Simulation summary

[r2SCAN on HSE06 geometries] 2H-AlN, Si_Al–Ti_Al center, charge 0, spin 1, about C1 symmetry, nucleus: Al with 4 N at 1.83 to 1.91 Å, 3.14 Å from the atom with the most spin: quadrupole coupling eQVzz/h of ²⁷Al = -3.87 MHz, net spin on the atom (in its Voronoi cell) = 0.006 electrons